Computed values

0.25 ML O(fcc)/Ir(111)-(2×2), surface Ir atom (bonded to O and 9 Ir, and to Ga of the adsorbate; 1.2 Å below the adsorbate-free surface's top heavy atom; one of 2 alike) beside reacted GaCl3 (split into Cl2Ga (on Ir) and Cl (on Ir)), at a coverage of 0.98/nm² by PBEsol ΔSCF on r2SCAN+rVV10 geometries (remark: its lab check passed, but had no case like this; other products may be lower) -> core-level Ir 4f7/2 binding energy (from the Fermi level, calibrated to one measured line) 60.66 eV, core-level Ir 4f7/2 binding-energy shift (relative to the substrate's own line) -0.15 eV